Pca2_1 Hf0.5Zr0.5O2 (100) slab in vacuum (6 cation layers), polar along c, Hf and Zr ordered in alternate layers, after adsorption of 4 H2O on each face of the 26 Å² cell | HSE06 on r²SCAN+rVV10 geometries (remark: the same calculation in r2SCAN+rVV10 missed its lab check) | surface energy (mean of both faces, relative to the crystal and free H2O at 0 K) -0.71 J/m² | energy change from the bare film (per H2O taken up, negative if favorable) -0.861 eV
a free-standing (-111) film of 5 cation layers cut from monoclinic (P21/c) ZrO2, with 1 × (O replaced by 2 F) on each face per 44 Å² cell | PBEsol on r²SCAN+rVV10 geometries (remark: not checked against measurements) | surface energy (mean of both faces, relative to the crystal and free HF and H2O at 0 K) 0.29 J/m² | energy relative to the bulk monoclinic (P21/c) phase and free HF and H2O at 0 K 81.2 meV per cation | energy change from the bare film (per O replaced by 2 F, taking up HF and giving off H2O, negative if favorable) -2.185 eV | magnitude of the difference between its faces' vacuum levels 0.00 eV
(110) orthorhombic zirconium disilicide surface (Cmcm, #63), outer planes as cut: Si/Zr/Zr/Si at depths of 0.0/0.5/1.3/1.8 Å, axes: 3.7 × 14.8 × 3.7 Å | rev-vdW-DF2 (remark: not checked against measurements) | surface energy (at mid-range chemical potentials) 2.31 J/m² | surface energy (Si-poor limit) 2.28 J/m² | surface energy (Si-rich limit) 2.34 J/m²
slab model of the monoclinic HfO2 (100) surface (P21/c, free-standing, 6 cation layers), surface loading of 2 HF for every 27 Å² of each face | r²SCAN on r²SCAN+rVV10 geometries (remark: not checked against measurements) | surface energy (mean of both faces, relative to the crystal and free HF at 0 K) -0.84 J/m² | energy relative to the bulk monoclinic (P21/c) phase and free HF at 0 K -237.6 meV per cation | energy change from the bare film (per HF taken up, negative if favorable) -2.381 eV
free-standing wurtzite (P6_3mc) ZnO(10-10) slab with 8 cation layers, bare surfaces | LDA on r²SCAN+rVV10 geometries (remark: not checked against measurements) | surface energy (mean of both faces) 1.14 J/m² | energy relative to the bulk wurtzite (P63mc) phase 148.7 meV per cation | magnitude of the difference between its faces' vacuum levels 0.00 eV
cubic ruthenium aluminide (Pm-3m, #221), (6 -1 1) surface, unreconstructed, vicinal to Al-ended (100), lowest-energy edge termination in PBEsol at midway chemical potentials, whose least coordinated atom is Al with 6 neighbours, stoichiometric | r²SCAN+rVV10 on rescaled PBEsol geometries (remark: not checked against measurements) | surface energy (chemical potentials midway between the pure elements' limits) 1.91 J/m²
suspended 8-cation-layer-thick TiO2 membrane cut parallel to the (100) plane of anatase (I41/amd), εxx = εyy = -2%, clean slab | one-shot HSE06 on r²SCAN+rVV10 orbitals and geometries (remark: not checked against measurements) | surface energy (mean of both faces, relative to the equally strained crystal) 0.64 J/m²
(310) cubic nickel disilicide surface (Fm-3m, #225) | RPBE//rev-vdW-DF2 (remark: not checked against measurements) | surface energy 1.15 J/m²
VSi2 (P6222), (10-11) surface, outer planes as cut: Si/Si2/Si/VSi at depths of 0.0/0.6/1.2/1.7 Å | r²SCAN+rVV10//rev-vdW-DF2 (remark: not checked against measurements) | surface energy (at mid-range chemical potentials) 2.51 J/m²
tungsten disilicide, (2 2 -1) surface, C11b structure, unreconstructed, vicinal to (110), lowest-energy edge termination in PBEsol at midway chemical potentials, whose least coordinated atom is Si with 5 neighbours, with 1 more Si atom per period than the crystal and its terraces would have | r²SCAN+rVV10 on rescaled PBEsol geometries (remark: not checked against measurements) | surface energy (chemical potentials midway between the pure elements' limits) 2.69 J/m²
(101) tetragonal niobium trialuminide surface (I4/mmm, #139), outer planes as cut: Nb/Al/Al/Al at depths of 0.0/0.9/1.8/2.6 Å, axes: 3.8 × 3.8 × 8.6 Å | r²SCAN+rVV10//rev-vdW-DF2 (remark: not checked against measurements) | surface energy (at mid-range chemical potentials) 3.53 J/m²
(100) orthorhombic titanium monosilicide surface (Pnma, #62), outer planes as cut: Ti/Si/Si/Ti at depths of 0.0/0.9/1.4/2.3 Å, axes: 6.5 × 3.6 × 5.0 Å | optB88-vdW//rev-vdW-DF2 (remark: not checked against measurements) | surface energy 2.45 J/m²